| formula | space group | system | method | remark | result |
|---|---|---|---|---|---|
| cubic Si4GeC3 | P-43m, No. 215 | neutral antisite Ge on the Si sublattice, 32-atom cell | DFT-PBE | doubtful | D(E) averaged from about 0.4 eV below to about 0.4 eV above E_F 0.112 states/eV per atom |
| Mo2Ta2S7Se | P3m1 | Br substituting for S (site 7 of 7), 1 in 21 | DFT (LDA) | doubtful | D(E) averaged from about 0.4 eV below to about 0.4 eV above E_F 0.306 states/eV per atom |
| monoclinic NiSbSe4 | P2/m, No. 10 | - | DFT-PBE | - | D(E) averaged from about 0.4 eV below to about 0.4 eV above E_F 0.475 states/eV per atom |
| monoclinic ordered Hf0.8Zr0.2N | C2/m, No. 12 | substitutional H on the N site (site 3 of 3), 1 in 15 | DFT-r2SCAN | - | D(E) averaged from about 0.4 eV below to about 0.4 eV above E_F 0.287 states/eV per atom |
| hexagonal NbSnS2 | P63/mmc, No. 194 | - | PBE+rVV10L | doubtful | D(E) averaged from about 0.4 eV below to about 0.4 eV above E_F 0.319 states/eV per atom |
| SnPb3Si4C5Ge3 | Pm | - | DFT-r2SCAN | - | D(E) averaged from about 0.4 eV below to about 0.4 eV above E_F 0.191 states/eV per atom; energy of mixing ΔE_mix (reference states: Sn4Si4C5Ge3 and Pb4Si4C5Ge3, both in space group Pm) -13.58 meV per atom |
| tetragonal NbVO4 | I41md, No. 109 | - | DFT-r2SCAN | - | D(E) averaged from about 0.4 eV below to about 0.4 eV above E_F 0.197 states/eV per atom; spin polarisation in the vicinity of the Fermi level 95.19 %; largest on-site spin moment 1.401 μ_B |
| cubic ScLiSn | F-43m, No. 216 | substitutional Zn on the Li site, 1 in 8 | revPBE | - | D(E) averaged from about 0.4 eV below to about 0.4 eV above E_F 0.266 states/eV per atom |